DFT results

Calculations on the (11-20) surface of Y2TeS (P63/mmc) (6.0 Å film) with HSE06 yield a calculated energy band gap of 0.00 eV.

With r²SCAN, we obtain for Co2Pt3 (Fmmm) a calculated energy band gap of 0.00 eV.

With HSEsol, we obtain for a (112̄0)-oriented surface of CsCrTe₂ (cesium chromium telluride) (R3̄m) (6.2 Å thick film) a calculated energy band gap of 0.00 eV.

Calculations on Ag₂Te₃ (silver telluride) (Immm) with PBEsol yield a calculated energy band gap of 0.00 eV.

Calculations on CuAg₃Au₄O₈ (copper silver gold oxide) (Pm) with rev-vdW-DF2 yield a calculated energy band gap of 0.00 eV.

With HSE06, we obtain for a (001)-oriented surface of Y₂CuTe (yttrium copper telluride) (Cmcm) (8.7 Å thick film) a calculated energy band gap of 0.00 eV.

With HSE06, we obtain for the (100) surface of BaZn2Sb2 (P4/nmm) (12.6 Å film) a calculated energy band gap of 0.00 eV.

With HISS, we obtain for a (110)-oriented surface of Zr₂MnRh intermetallic (P4/mmm) (6.8 Å thick film) a calculated energy band gap of 0.00 eV.